formula  space group  case  functional  remark  average electron effective mass [m_e]
SnSi5C6  R3  -  PBE+D3(BJ)  -  0.38
Sr2HfZrO6  Fm-3m, No. 225  -  r2SCAN+rVV10  -  0.50
vacancy-ordered double perovskite Cs2SnCl6  -  -  DFT (PBE)  -  0.67
Mg2ZnO3  P3m1, No. 156  ε_biax = -1.6% in the (0001) plane  DFT (LDA)  -  0.33
La3Al3N2O6  Cm, No. 8  -  DFT (PBEsol)  -  0.46
Sr2ZrSnO6  C2/m, No. 12  -  DFT (LDA)  -  0.49
GeBi3SbTe7  P3m1, No. 156  -  DFT (r2SCAN)  -  0.16
tetragonal PbTiO3  P4mm, No. 99  under an applied pressure of 16 GPa  DFT (LDA)  doubtful  0.62